DFT (r2SCAN) run on Cu3Sb(PO4)4 (No. 6) finished: calculated smallest direct gap = 0.31 eV, calculated band gap in the presence of spin-orbit coupling = 0.29 eV